Formula	Symmetry	Functional	Electron-phonon coupling λ
ThPd2	I4/mmm	linear response in PBEsol	0.17